First-principles data

formula & space group & case & method & remark & result \\
\hline
silicon-doped P6₃mc ZnO with 2.08% substitution on the zinc sublattice (8.8×10²⁰ dopant atoms/cm³) & - & periodic charge-neutral doping, pristine r2SCAN lattice constants, SOC not included & DFT-r2SCAN & the same calculation in HSE06 missed its lab check & Moss–Burstein shift from rigid-band filling of the pure host to the same electron concentration 1.648 eV; optical effective mass m*$_{opt}$ from rigidly filling the undoped host's conduction band with as many electrons 0.523 m_e; unscreened plasma energy E$_{p}$ for an equal density of conduction electrons in the frozen band structure of the undoped crystal 2.16 eV \\
tetragonal (P42/nmc) phase of HfO$_{2}$ doped with Ba on 3.12% of cation sites, with 1.56% of the O sites vacant for charge compensation & - & on a (001) polar-phase template at -1% epitaxial strain, in its own energetically favored orientation, one Hf$_{31}$BaO$_{63}$ quasirandom configuration & HSE06 on r2SCAN+rVV10 geometries & the same calculation in r2SCAN+rVV10 missed its lab check; the tetragonal cell is distorted, and is tetragonal only on average & energy difference from the polar Pca2_1 film, E − E$_{film}$(Pca2_1) 61.5 meV per formula unit \\
6-atom W cluster on α-SiO$_{2}$(101) (cristobalite) with a surface Cl density of 4.9 nm⁻² & - & - & r2SCAN+rVV10 & this method missed its lab check; reactions weren't searched for, so a lower one may exist & ΔE (surface-bond-breaking vs lowest-energy intact configuration) -3.23 eV \\
gaseous GaCl2(Me-amd) & - & name: dichloro(N,N'-dimethylacetamidinato)gallium & ωB97M-V without VV10//ωB97X-D3(BJ) & not checked against measurements & average static electronic dipole polarizability 17.8 Å^3 \\
gas-phase dissociation CoMe(CO)2 → Co(CO)2 + CH3 & - & - & B2GP-PLYP-D3(BJ)//ωB97X-D3(BJ) & not checked against measurements; the double hybrid and the other functionals disagree; spin-contaminated & bond dissociation energy (BDE) at 0 K 0.93 eV \\
reaction MoO$_{2}$F$_{2}$* + Al* → MoO$_{2}$F* + AlF* on the Mo(110) surface & - & - & harmonic transition-state theory on RPBE//rev-vdW-DF2 & - & common logarithm of the rate constant of the forward reaction in s⁻¹ per site, at 200 °C and unit coverages 11.0; common logarithm of the rate constant of the forward reaction in s⁻¹ per site, at 300 °C and unit coverages 11.2; common logarithm of the rate constant of the forward reaction in s⁻¹ per site, at 400 °C and unit coverages 11.4; common logarithm of the rate constant of the back reaction in s⁻¹ per site, at 300 °C and unit coverages 0.2 \\
tetragonal (P42/nmc) HfO2 with Al on 3.12% of the cation sites and F on 1.56% of the anion sites & - & stress-free, one quasi-random Hf31AlO63F cell & DFT (LDA) & not checked against measurements; the tetragonal cell is distorted, and is tetragonal only on average & min(a$_{pc}$, b$_{pc}$, c$_{pc}$) 5.006 Å; pseudocubic lattice parameter b$_{pc}$, with a$_{pc}$ ≤ b$_{pc}$ ≤ c$_{pc}$ 5.029 Å; longest cell edge in the pseudocubic setting 5.127 Å \\
NF$_{3}$ adsorbed on the bare (0001) facet of Ti & - & coverage 0.84 per nm², reacted: split into N (on Ti) and 3 × F (on Ti), 3 F-N bonds opened & rev-vdW-DF2 & the same calculation in r2SCAN+rVV10 missed its lab check; the program warned about an electronic state; other products may be lower & adsorption energy with surface reaction, referenced to the gas-phase molecule (exothermic negative) -18.50 eV \\
baddeleyite (ZrO$_{2}$) & - & silver substituting for zirconium & DFT-HSE06 & - & emission linewidth at 300 K for hole capture by the -3 charge state 0.66 eV \\
CH$_{3}$CH$_{2}$I(ads) on Cu(111) & - & - & rev-vdW-DF2 & this method missed its lab check on binding energies & Gibbs adsorption energy within the harmonic approximation at 200 °C and 10 Pa 0.53 eV; Gibbs adsorption energy within the harmonic approximation at 300 °C and 10 Pa 0.76 eV; Gibbs adsorption energy within the harmonic approximation at 400 °C and 10 Pa 1.00 eV \\
HfSiO4 on Si(001) & - & mean line of the regular Si atoms inside the Si in a stack & PBEsol ΔSCF on HSE06 geometries & one small model of the interface & Si 2p core-electron binding energy (CEBE) from the Si VBM, with one-line calibration to experiment 99.62 eV \\
substitutional I impurity at a lattice site 3.0 Å beneath the (10$\bar{1}$0) surface of Ru & - & - & r2SCAN+rVV10 on rescaled rev-vdW-DF2 geometries & the same calculation in rev-vdW-DF2 missed its lab check on pure metals & substitutional formation energy E$_{f}$ (μ_I from gaseous HI minus 1/2 H$_{2}$, μ_Ru from bulk solid Ru) 4.15 eV; energy of the impurity at this site relative to the same kind of site 4.6 Å deep (negative means more stable here) 0.19 eV \\
SiCl$_{4}$* → SiCl$_{3}$* + Cl* on Co/Si-terminated CoSi(100) & - & - & optB88-vdW//rev-vdW-DF2 & the same calculation in rev-vdW-DF2 missed its lab check & forward barrier E$_{a}$,fwd, referenced to the adsorbed reactant 0.57 eV; transition-state energy referenced to the vapor-phase reactant -0.15 eV \\
AlN (amorphous) & - & reaction Al-N + HCl → Al-Cl + H-N of one molecule with one Al-N bond, one typical site with d(Al–N) = 1.89 Å, CN(attacked Al) = 4 N, CN(leaving N) = 4 Al, ∠Al–N–Al = 100°, 121° and 122° to this bond & r2SCAN on r2SCAN+rVV10 geometries & the same calculation in r2SCAN+rVV10 missed its lab check on reaction energies; a learned potential made the glass; other bonds change too; the search is unsure in glasses with a metal; the molecule falls apart with no barrier; the attacked bond doesn't fully break & net reaction energy E$_{rxn}$ (reference: molecule in vacuum and empty glass matrix, negative values favorable) 2.79 eV \\
isolated neutral Rh–Hf atom pair & - & lowest-energy electronic solution found, vs. two non-interacting atoms & scalar-relativistic PBE0 & not checked against measurements; lacks spin-orbit coupling, which matters here & interaction potential at an internuclear distance of 1.1 Å 127.5 eV; interaction potential at an internuclear distance of 1.2 Å 75.64 eV; interaction potential at an internuclear distance of 1.3 Å 43.74 eV; interaction potential at an internuclear distance of 1.4 Å 23.95 eV; interaction potential at an internuclear distance of 1.5 Å 11.74 eV; interaction potential at an internuclear distance of 1.6 Å 4.319 eV \\
hydroxylated hexagonal La$_{2}$O$_{3}$(0001) surface with 10.0 OH/nm² & - & band of the bend of OH bonded to three La (mixed with the bend of OH bonded to two La; the 4th highest in wavenumber of 6 such; 5 modes per cell), in-plane cell area of 1.2 nm² & DFT-PBEsol & such values missed their lab check in r2SCAN+rVV10; one of several forms of this termination & harmonic freq. (intensity-weighted avg.) 683 cm-1 \\
(2×1)-reconstructed Si(100) surface with each dimer atom capped by a single H & - & etch step (*O)(*Si)(*SiH)SiF + HF(g) + H2O(g) → (*Si)(*SiH)SiF2···*OH + H2O(g) (HF adding across the Si-O back bond, with H2O as the proton's relay; O inserted in one of its back bonds), simulation cell of 1.18 nm² & r2SCAN+rVV10 & - & Si-F distance at the transition state (a bond that the reaction forms) 1.83 Å; O-H distance at the transition state (a bond that the reaction forms, shorter of two) 1.04 Å; O-H distance at the transition state (a bond that the reaction forms, longer of two) 1.41 Å; scissile F–H bond length in the transition structure 1.45 Å; scissile O–H bond length in the transition structure 1.09 Å; lower bound on the imaginary frequency of the transition state 281 cm-1 \\
gas-phase reaction Ag(NEtMe) → AgH + MeN=CHMe & - & - & ωB97M-V//PBE0-D3(BJ) & not checked against measurements & one-step activation enthalpy at 298 K 136.5 kJ mol⁻¹; one-step activation free energy at 298 K and 1 bar 136 kJ mol⁻¹; one-step activation free energy at 500 K and 1 bar 136 kJ mol⁻¹; one-step activation free energy at 700 K and 1 bar 136 kJ mol⁻¹ \\
substitutional Ga at the Ir site 3.5 Å below the Si-terminated IrSi(011) surface & - & shortest axis b, longest axis c & BEEF-vdW on rescaled rev-vdW-DF2 geometries & the same calculation in rev-vdW-DF2 missed its lab check on pure metals; a whole plane shifted sideways, so it may depend on the slab's size & reaction energy of Ga-for-Ir substitution by GaH$_{3}$ gas, with 3/2 H$_{2}$(g) and solid Ir as by-products -0.11 eV \\
polar orthorhombic (Pca21) ZrO2 with Co on 3.12% of the cation sites and compensating vacancies on 1.56% of the O sites & - & stress-free, one quasi-random Zr31CoO63 cell & r2SCAN+rVV10 & - & ⟨Z*⟩ of Co 2.30 e; ⟨Z*⟩ of Zr 5.36 e; ⟨Z*⟩ of O -2.67 e \\
B-Ta$_{2}$O$_{5}$ & C2/c & calcium substituting for tantalum, best-case growth conditions for incorporation, μ_Ca = -7.07 eV and μ_Ta = -8.07 eV with the elemental standard states as zero & r2SCAN with HSE06 band edges & not checked against measurements & defect formation energy ΔH$_{D}$,q (q = -1, E$_{F}$ = E$_{V}$) 8.01 eV; defect formation energy ΔH$_{D}$,q (q = -3, E$_{F}$ = E$_{V}$) 10.51 eV; midgap formation energy 3.40 eV \\
V_O-2H complex in a-InGaZnO with In:Ga:Zn = 2:1:3 & - & - & DD-PBE0 & a learned potential made the glass; not checked against measurements & site-to-site variation (standard deviation) of the reaction energy per H, vacancy (q = 0) filled from H$_{2}$ gas to give the filled vacancy (q = 0), Fermi level at CBM 0.34 eV; site-to-site variation (standard deviation) of the reaction energy per H, vacancy (q = +2) filled from H$_{2}$ gas to give the filled vacancy (q = 0), Fermi level at CBM 0.24 eV \\
H_i in amorphous InGaZnO$_{4}$ generated with a cooling rate of 270 K/ps & - & avg. over sites & DD-PBE0 & a learned potential made the glass; not checked against measurements; leaves out levels buried in the valence band, so may be too shallow; some of its traps are shallow in r2SCAN, and may ionise in a larger cell & filled Kohn-Sham defect level relative to the conduction band minimum (charge -1, as a hydroxyl beside two trapped electrons) -1.84 eV \\
gaseous ZnCl2(OMe2)⁻ & - & doublet, in loosely held pieces, anion of: dichloro(dimethyl ether)zinc & ωB97X-D3(BJ) & - & distance between the closest pair of zinc and chlorine atoms 2.281 Å; r(Zn-O) 5.226 Å \\